Simulation summary

Task: estimate the HSE06 + transition-state theory with a kT/h prefactor result for a triply O-backbonded Si dangling bond near the interface of nitrogen-incorporated SiO2 on Si(001) (5.8 Å into the amorphous SiO2 from interface 1, total charge 0, reaction: Si• + H2 → Si-H + H) (remark: one path at one site in one model; this method missed its lab check).
Answer: log10 of the zero-point-corrected forward rate per second (at 125 °C) 10.2, log10 of the zero-point-corrected forward rate per second (at 400 °C) 11.5, log10 of the zero-point-corrected reverse rate per second (at 125 °C) 11.0 and log10 of the zero-point-corrected reverse rate per second (at 400 °C) 12.0

Q: What does HSE06 + transition-state theory with a kT/h prefactor give for a single O vacancy near where Al2O3 meets the Ga-terminated (001) face of GaAs (2.5 Å into the amorphous Al2O3 from interface 1, the upper cation-terminated (001) face of GaAs against Al2O3, total charge +1, reaction: H in the O vacancy → the vacancy + H on a nearby anion) (remark: one path at one site in one model; not checked against measurements)?
A: The log10 of the zero-point-corrected forward rate per second (at 125 °C) is -10.5 and the log10 of the zero-point-corrected forward rate per second (at 400 °C) is -0.7.

Task: estimate the HISS + transition-state theory with a kT/h prefactor result for an O vacancy near the interface of amorphous Al2O3 on amorphous InGaZnO4 (6.6 Å into the amorphous InGaZnO4 from interface 2, total charge +1, reaction: H in the O vacancy → the vacancy + H on a nearby anion) (remark: one path at one site in one model; not checked against measurements).
Answer: log10 of the zero-point-corrected forward rate per second (at 125 °C) -10.8, log10 of the zero-point-corrected forward rate per second (at 400 °C) -0.9, log10 of the zero-point-corrected reverse rate per second (at 125 °C) -3.7 and log10 of the zero-point-corrected reverse rate per second (at 400 °C) 3.3

Task: estimate the HISS + transition-state theory with a kT/h prefactor result for nitrogen vacancy (V_N) in the vicinity of the Al2O3/Al0.25Ga0.75N(0001) interface (4.0 Å into the Al0.25Ga0.75N from interface 1, the Ga face, (0001), of Al0.25Ga0.75N against Al2O3, total charge +2, reaction: H in the N vacancy → the vacancy + H on a nearby anion) (remark: one path at one site in one model; not checked against measurements).
Answer: log10 of the zero-point-corrected forward rate per second (at 125 °C) -20.0 and log10 of the zero-point-corrected forward rate per second (at 400 °C) -6.3

Q: What does r2SCAN + transition-state theory with a kT/h prefactor give for a regular As-As bond near the interface of Al2O3 on As-terminated In0.5Ga0.5As(001) (1.2 Å into the In0.5Ga0.5As from interface 1, the upper As-terminated (001) face of In0.5Ga0.5As against Al2O3, total charge 0, reaction: among the atoms of As-As + HF, a step that breaks As-As, Al-O and F-H and forms As-As, As-H, Al-F and Al-F) (remark: one path at one site in one model; a more direct path may be much lower; an end point may not be fully relaxed; the path dips below its start; not checked against measurements)?
A: The log10 of the zero-point-corrected forward rate per second (at 125 °C) is 9.6 and the log10 of the zero-point-corrected forward rate per second (at 400 °C) is 11.2.

Q: What does r2SCAN+rVV10 + transition-state theory with a kT/h prefactor give for an O vacancy near the SiO2/Si0.75Ge0.25(001) interface, Si0.75Ge0.25 coherently strained to Si (5.7 Å into the amorphous SiO2 from interface 1, total charge 0, reaction: Si-Si + H2 → Si-H + H-Si) (remark: one path at one site in one model; not checked against measurements)?
A: The log10 of the zero-point-corrected forward rate per second (at 125 °C) is -8.1, the log10 of the zero-point-corrected forward rate per second (at 400 °C) is 0.7, the log10 of the zero-point-corrected reverse rate per second (at 125 °C) is -28.2 and the log10 of the zero-point-corrected reverse rate per second (at 400 °C) is -11.2.

Q: What does HISS + transition-state theory with a kT/h prefactor give for O vacancy near the amorphous Al2O3/amorphous InGaZn4O7 interface (5.1 Å into the amorphous Al2O3 from interface 2, total charge +1, reaction: H in the O vacancy → the vacancy + H on a nearby anion) (remark: one path at one site in one model; may include a change elsewhere in the stack; not checked against measurements)?
A: The log10 of the zero-point-corrected forward rate per second (at 125 °C) is -21.2, the log10 of the zero-point-corrected forward rate per second (at 400 °C) is -7.0, the log10 of the zero-point-corrected reverse rate per second (at 125 °C) is 1.3 and the log10 of the zero-point-corrected reverse rate per second (at 400 °C) is 6.3.

Q: What does HSE06 + transition-state theory with a kT/h prefactor give for Ge dangling-bond defect of the Ge_2O≡Ge type near the interface of GeO2 on Ge(001) (0.9 Å into the Ge from interface 1, total charge 0, reaction: Ge• + H2 → Ge-H + H) (remark: one path at one site in one model; the released atom ends up bonded, not free; not checked against measurements)?
A: The log10 of the zero-point-corrected forward rate per second (at 125 °C) is -1.9 and the log10 of the zero-point-corrected forward rate per second (at 400 °C) is 4.4.

Task: estimate the HISS + transition-state theory with a kT/h prefactor result for a Si dangling bond (backed by two C and one N) near the interface of nitrided SiO2 on 4H-SiC(11-20) (0.6 Å into the 4H-SiC from interface 2, total charge 0, reaction: Si-H → H in one of that atom's back bonds) (remark: one path at one site in one model; the same calculation in HSE06 missed its lab check).
Answer: log10 of the zero-point-corrected forward rate per second (at 125 °C) -29.6, log10 of the zero-point-corrected forward rate per second (at 400 °C) -12.0, log10 of the zero-point-corrected reverse rate per second (at 125 °C) 7.2 and log10 of the zero-point-corrected reverse rate per second (at 400 °C) 9.7

Task: estimate the HSE06 + transition-state theory with a kT/h prefactor result for Si dangling bond with two Si and one O back bonds near the interface of Si(001) with a HfO2/SiO2 stack (0.5 Å into the Si from interface 4, the lower (001) face of Si against SiO2, total charge 0, reaction: Si-H → bare Si + H on a nearby anion) (remark: one path at one site in one model; this method missed its lab check).
Answer: log10 of the zero-point-corrected forward rate per second (at 125 °C) -20.2 and log10 of the zero-point-corrected forward rate per second (at 400 °C) -6.4

Task: estimate the r2SCAN + transition-state theory with a kT/h prefactor result for a near-interface Ga dangling bond with three N back-bonds at SiO2 on both polar faces of GaN (0.7 Å into the GaN from interface 1, the Ga face, (0001), of GaN against SiO2, total charge 0, reaction: Ga• + NH3 → Ga-NH2 + H) (remark: one path at one site in one model; the released atom ends up bonded, not free; not checked against measurements).
Answer: log10 of the zero-point-corrected forward rate per second (at 125 °C) -1.1 and log10 of the zero-point-corrected forward rate per second (at 400 °C) 4.9

Q: What does r2SCAN + transition-state theory with a kT/h prefactor give for an N DB with two Si back bonds near the Si3N4/Al0.25Ga0.75N interfaces on the polar faces (2.7 Å into the amorphous Si3N4 from interface 1, the metal face, (0001), of Al0.25Ga0.75N against Si3N4, total charge 0, reaction: N• + H2 → N-H + H) (remark: one path at one site in one model; the released atom ends up bonded, not free; not checked against measurements)?
A: The log10 of the zero-point-corrected forward rate per second (at 125 °C) is 10.6, the log10 of the zero-point-corrected forward rate per second (at 400 °C) is 11.8, the log10 of the zero-point-corrected reverse rate per second (at 125 °C) is -7.1 and the log10 of the zero-point-corrected reverse rate per second (at 400 °C) is 1.3.

Q: What does r2SCAN+rVV10 + transition-state theory with a kT/h prefactor give for a regular In-O bond near the interface of amorphous Al2O3 on bixbyite In2O3(001) (0.6 Å into the bixbyite In2O3 from interface 2, total charge 0, reaction: In-O + H2 → In-H + H-O) (remark: one path at one site in one model; not checked against measurements)?
A: The log10 of the zero-point-corrected forward rate per second (at 125 °C) is -4.0 and the log10 of the zero-point-corrected forward rate per second (at 400 °C) is 3.1.

Task: estimate the RPBE + transition-state theory with a kT/h prefactor result for Si dangling-bond defect of the Si_2O≡Si type near the interface of HfO2 on Si(001) (0.4 Å into the Si from interface 1, the upper (001) face of Si against HfO2, total charge 0, reaction: Si• + HF → Si-F + H) (remark: one path at one site in one model; the released atom ends up bonded, not free; an end point may not be fully relaxed; more than one step, with one saddle converged; the reactants have a lower arrangement; not checked against measurements).
Answer: log10 of the zero-point-corrected forward rate per second (at 125 °C) 10.4 and log10 of the zero-point-corrected forward rate per second (at 400 °C) 11.6

Q: What does HISS + transition-state theory with a kT/h prefactor give for O vacancy near the amorphous HfO2/amorphous InGaZnO4 interface (0.1 Å into the amorphous InGaZnO4 from interface 2, total charge +2, reaction: H in the O vacancy + H on a nearby anion → the vacancy + H2) (remark: one path at one site in one model; the reactants have a lower arrangement; not checked against measurements)?
A: The log10 of the zero-point-corrected forward rate per second (at 125 °C) is 4.0 and the log10 of the zero-point-corrected forward rate per second (at 400 °C) is 7.9.

Task: estimate the HISS + transition-state theory with a kT/h prefactor result for O vacancy near the amorphous Al2O3/amorphous SiO2 interface (0.9 Å into the amorphous SiO2 from interface 1, total charge 0, reaction: Si-Si + H2 → Si-H + H-Si) (remark: one path at one site in one model; not checked against measurements).
Answer: log10 of the zero-point-corrected forward rate per second (at 125 °C) -24.0, log10 of the zero-point-corrected forward rate per second (at 400 °C) -8.7, log10 of the zero-point-corrected reverse rate per second (at 125 °C) -11.3 and log10 of the zero-point-corrected reverse rate per second (at 400 °C) -1.2

Q: What does r2SCAN + transition-state theory with a kT/h prefactor give for regular Si–Si bond near the Si(001)/Si4O5N2 interface (0.1 Å into the amorphous Si4O5N2 from interface 2, total charge 0, reaction: Si-Si + H2 → Si-H + H-Si) (remark: one path at one site in one model; more than one step, with one saddle converged; not checked against measurements)?
A: The log10 of the zero-point-corrected forward rate per second (at 125 °C) is -12.9, the log10 of the zero-point-corrected forward rate per second (at 400 °C) is -2.1, the log10 of the zero-point-corrected reverse rate per second (at 125 °C) is 2.6 and the log10 of the zero-point-corrected reverse rate per second (at 400 °C) is 7.1.

Q: What does HSE06 + transition-state theory with a kT/h prefactor give for an O vacancy near the interface of amorphous SiO2 on amorphous InGaZnO4 (0.8 Å into the amorphous InGaZnO4 from interface 1, total charge +1, reaction: H in the O vacancy → the vacancy + H on a nearby anion) (remark: one path at one site in one model; not checked against measurements)?
A: The log10 of the zero-point-corrected forward rate per second (at 125 °C) is -13.0 and the log10 of the zero-point-corrected forward rate per second (at 400 °C) is -2.2.

Task: estimate the HISS + transition-state theory with a kT/h prefactor result for an O vacancy near the o-Hf0.5Zr0.5O2(100)/a-SiO2 interface (0.3 Å into the orthorhombic Hf0.5Zr0.5O2 from interface 1, total charge 0, reaction: the O vacancy + H2 → 2 H on its cations) (remark: one path at one site in one model; the bonds that change differ from those named; the reactants have a lower arrangement; not checked against measurements).
Answer: log10 of the zero-point-corrected forward rate per second (at 125 °C) 1.5 and log10 of the zero-point-corrected forward rate per second (at 400 °C) 6.4

Q: What does r2SCAN + transition-state theory with a kT/h prefactor give for O vacancy near the amorphous HfO2/amorphous InGaZn4O7 interface (2.9 Å into the amorphous InGaZn4O7 from interface 2, total charge +2, reaction: H in the O vacancy + H on a nearby anion → the vacancy + H2) (remark: one path at one site in one model; the reactants have a lower arrangement; not checked against measurements)?
A: The log10 of the zero-point-corrected forward rate per second (at 125 °C) is 5.7 and the log10 of the zero-point-corrected forward rate per second (at 400 °C) is 8.9.

Q: What does HISS + transition-state theory with a kT/h prefactor give for an O vacancy near the interface of monoclinic HfO2(001) on amorphous SiO2 (0.8 Å into the monoclinic HfO2 from interface 2, total charge +1, reaction: H in the O vacancy → the vacancy + H on a nearby anion) (remark: one path at one site in one model; not checked against measurements)?
A: The log10 of the zero-point-corrected forward rate per second (at 125 °C) is -18.6, the log10 of the zero-point-corrected forward rate per second (at 400 °C) is -5.5, the log10 of the zero-point-corrected reverse rate per second (at 125 °C) is 8.2 and the log10 of the zero-point-corrected reverse rate per second (at 400 °C) is 10.4.

Task: estimate the HISS + transition-state theory with a kT/h prefactor result for O vacancy near the amorphous HfO2/amorphous InGa3Zn2O8 interface (2.5 Å into the amorphous InGa3Zn2O8 from interface 1, total charge +2, reaction: H in the O vacancy + H on a nearby anion → the vacancy + H2) (remark: one path at one site in one model; not checked against measurements).
Answer: log10 of the zero-point-corrected forward rate per second (at 125 °C) 5.6, log10 of the zero-point-corrected forward rate per second (at 400 °C) 8.8, log10 of the zero-point-corrected reverse rate per second (at 125 °C) 10.7 and log10 of the zero-point-corrected reverse rate per second (at 400 °C) 11.8

Q: What does HSE06 + transition-state theory with a kT/h prefactor give for a near-interface N dangling bond with mixed back bonds (two Si, one Ga) for Si3N4 on polar-oriented GaN (1.5 Å into the amorphous Si3N4 from interface 1, the Ga face, (0001), of GaN against Si3N4, total charge 0, reaction: N-H + H′2 → N-H′ + HH′) (remark: one path at one site in one model; not checked against measurements)?
A: The log10 of the zero-point-corrected forward rate per second (at 125 °C) is -4.3, the log10 of the zero-point-corrected forward rate per second (at 400 °C) is 2.9, the log10 of the zero-point-corrected reverse rate per second (at 125 °C) is -4.3 and the log10 of the zero-point-corrected reverse rate per second (at 400 °C) is 2.9.

Q: What does r2SCAN + transition-state theory with a kT/h prefactor give for an In dangling bond (backed by two P and one O) near the interface of Al2O3 on In-terminated InP(001) (0.5 Å into the InP from interface 1, the upper cation-terminated (001) face of InP against Al2O3, total charge 0, reaction: In• + H2 → In-H + H) (remark: one path at one site in one model; the released atom ends up bonded, not free; not checked against measurements)?
A: The log10 of the zero-point-corrected forward rate per second (at 125 °C) is -1.0 and the log10 of the zero-point-corrected forward rate per second (at 400 °C) is 4.9.

Task: estimate the HISS + transition-state theory with a kT/h prefactor result for a regular O atom near the interface of amorphous HfO2 on amorphous In3GaZn2O8 (6.4 Å into the amorphous In3GaZn2O8 from interface 1, total charge +1, reaction: O-H → H on another O, sought towards the channel's middle) (remark: one path at one site in one model; an end point may not be fully relaxed; may include a change elsewhere in the stack; not checked against measurements).
Answer: log10 of the zero-point-corrected forward rate per second (at 125 °C) 9.0 and log10 of the zero-point-corrected forward rate per second (at 400 °C) 10.8

Task: estimate the HISS + transition-state theory with a kT/h prefactor result for a regular O atom near the interface of amorphous Al2O3 on β-Ga2O3(-201) (2.6 Å into the amorphous Al2O3 from interface 2, total charge +1, reaction: O-H → H on another O, sought towards the channel's middle) (remark: one path at one site in one model; not checked against measurements).
Answer: log10 of the zero-point-corrected forward rate per second (at 125 °C) 10.8 and log10 of the zero-point-corrected forward rate per second (at 400 °C) 11.9

Task: estimate the HISS + transition-state theory with a kT/h prefactor result for a Si dangling orbital (•Si≡Ge2O) in the near-interface region of HfO2/SiO2 on (001)-oriented Si0.75Ge0.25 strained to the Si lattice (0.4 Å into the Si0.75Ge0.25 from interface 4, the lower (001) face of Si0.75Ge0.25 against SiO2, total charge 0, reaction: among the atoms of Si-H + HCl, a step that breaks Si-H, O-H and Hf-Cl and forms Si-Cl and H-H) (remark: one path at one site in one model; a more direct path may be much lower; not checked against measurements).
Answer: log10 of the zero-point-corrected forward rate per second (at 125 °C) -16.4 and log10 of the zero-point-corrected forward rate per second (at 400 °C) -4.2

Task: estimate the HSE06 + transition-state theory with a kT/h prefactor result for O vacancy near the amorphous Al2O3/amorphous In3GaZn2O8 interface (1.4 Å into the amorphous Al2O3 from interface 2, total charge +2, reaction: H in the O vacancy + H on a nearby anion → the vacancy + H2) (remark: one path at one site in one model; the reactants have a lower arrangement; not checked against measurements).
Answer: log10 of the zero-point-corrected forward rate per second (at 125 °C) -1.9 and log10 of the zero-point-corrected forward rate per second (at 400 °C) 4.4

Q: What does HSE06 + transition-state theory with a kT/h prefactor give for a regular Si-O bond near the interface of Al2O3 on Si(001) (0.0 Å into the Si from interface 1, the upper (001) face of Si against Al2O3, total charge 0, reaction: Si-O + H2O → Si-OH + H-O) (remark: one path at one site in one model; the bonds that change differ from those named; not checked against measurements)?
A: The log10 of the zero-point-corrected forward rate per second (at 125 °C) is -13.6, the log10 of the zero-point-corrected forward rate per second (at 400 °C) is -2.5, the log10 of the zero-point-corrected reverse rate per second (at 125 °C) is 1.6 and the log10 of the zero-point-corrected reverse rate per second (at 400 °C) is 6.5.

Q: What does HISS + transition-state theory with a kT/h prefactor give for a regular Hf-O bond near the interface of amorphous HfO2 on amorphous In2O3 (2.0 Å into the amorphous HfO2 from interface 1, total charge 0, reaction: Hf-O + H2O → Hf-OH + H-O) (remark: one path at one site in one model; the bonds that change differ from those named; may include a change elsewhere in the stack; not checked against measurements)?
A: The log10 of the zero-point-corrected forward rate per second (at 125 °C) is -6.5, the log10 of the zero-point-corrected forward rate per second (at 400 °C) is 1.6, the log10 of the zero-point-corrected reverse rate per second (at 125 °C) is -6.0 and the log10 of the zero-point-corrected reverse rate per second (at 400 °C) is 2.0.

Q: What does r2SCAN + transition-state theory with a kT/h prefactor give for an Si2=N• dangling bond near the Si3N4/Si(001) interface (3.3 Å into the amorphous Si3N4 from interface 1, total charge 0, reaction: N-H + H′2 → N-H′ + HH′) (remark: one path at one site in one model; not checked against measurements)?
A: The log10 of the zero-point-corrected forward rate per second (at 125 °C) is -22.2, the log10 of the zero-point-corrected forward rate per second (at 400 °C) is -7.7, the log10 of the zero-point-corrected reverse rate per second (at 125 °C) is -26.3 and the log10 of the zero-point-corrected reverse rate per second (at 400 °C) is -10.1.

Task: estimate the HISS + transition-state theory with a kT/h prefactor result for a Ge dangling bond (backed by two Si and one Ge) near the interface of SiO2 on relaxed Si0.25Ge0.75(001) (1.4 Å into the Si0.25Ge0.75 from interface 1, total charge 0, reaction: Ge• + HF → Ge-F + H) (remark: one path at one site in one model; the released atom ends up bonded, not free; not checked against measurements).
Answer: log10 of the zero-point-corrected forward rate per second (at 125 °C) -8.8, log10 of the zero-point-corrected forward rate per second (at 400 °C) 0.3, log10 of the zero-point-corrected reverse rate per second (at 125 °C) -4.5 and log10 of the zero-point-corrected reverse rate per second (at 400 °C) 2.8